Simulation summary

| Formula | Symmetry | System | Method | Remark | Total magnetic moment per cell [μB] | Highest spin magnetic moment among all atomic sites [μB] |
|---|---|---|---|---|---|---|
| ZrO2 | Pca21 | Nb substituting for Zr, 25% Nb | r²SCAN | - | 1 | 0.795 |
| LuO₈Ta₂Y | C2 | substitutional N on the O site (site 1 of 4), 12.5% N-doped | r²SCAN | - | 1 | 0.594 |
| bismuth oxyselenide | I4/mmm | neutral Bi-on-Se antisite, cell size N_atoms = 25 | PBEsol | doubtful | 0.978 | 0.383 |
| marcasite-type RuP2 | Pnnm | Co substituting for Ru, 25% Co | LDA | doubtful: the moment doesn't fit the electron count, so bands are partly filled on this k-mesh | 0.718 | 0.424 |
| Cl₆CsK₅ | C2/m | substitutional Te on the Cl site (next to 6 K), 5.56% Te-doped | PBE | doubtful | 1 | 0.349 |
| SnGe2N4 | Pm | neutral Ge vacancy (site 4 of 4), 28-atom cell | MS2 | - | 4 | 0.617 |
| matlockite-type SrFCl | P4/nmm | O substituting for F, 12.5% O | PBEsol+SOC | - | 0.999 | 0.745 |
| TiO2 | C2 | F substituting for O (site 3 of 5), 1 in 16 | revTPSS | - | 1 | 0.325 |
| BeCd3Zn2S6 | P3m1 | Bi substituting for Cd (site 1 of 3), 1 in 9 | r²SCAN | - | 1 | 0.274 |
| cubic strontium fluoride | - | neutral native F interstitial, cell size N_atoms = 24 | PBEsol | - | 1 | 0.330 |
| rhombohedral perovskite AlLaO₃ | - | neutral La vacancy, cell size N_atoms = 40 | PBEsol | doubtful: the moment doesn't fit the electron count, so bands are partly filled on this k-mesh | 1.581 | 0.072 |
| ordered CdS₀.₅Se₀.₅ | P3m1 | substitutional As on the Se site (site 1 of 3), 1 out of 9 | r²SCAN | doubtful: the moment doesn't fit the electron count, so bands are partly filled on this k-mesh | 0.556 | 0.139 |